First-principles data

crystal; space group; lab value; method; result
Mg2SiO4; R-3; "Mg2SiO4 (forsterite, olivine, Pnma): band gap 8.8 eV (approximate); Mg2SiO4 (olivine, Pnma): density 3.22 g/cm³"; HSE06; "calculated least direct gap 6.11 eV; density 2.68 g/cm³; energy above competing phases 22 meV/atom"
Be₃CaTeO₇; P6₃mc, hexagonal; -; r2SCAN; calculated least direct gap 3.57 eV
Y₃O₃N; R3̄m, rhombohedral; -; HSE06; "calculated least direct gap 3.34 eV; density 4.99 g/cm³; energy above competing phases 134 meV/atom"
Sn₃Ga₉Li₂NaP₁₂; P3m1, trigonal; -; HSE06; calculated least direct gap 1.46 eV
SnTiO₄; Cmm2, orthorhombic; -; HSE06; "calculated least direct gap 3.61 eV; calculated band gap with spin-orbit coupling 3.61 eV"
TiGeO₄; P2/c, monoclinic; -; HSE06; "calculated least direct gap 4.25 eV; calculated band gap with spin-orbit coupling 3.94 eV"
PbMo6O12; R-3; -; HSE06; calculated least direct gap 1.81 eV
Zn₂CdRb₂GeTe₆; P2₁2₁2₁, orthorhombic; -; HSE06; calculated least direct gap 0.62 eV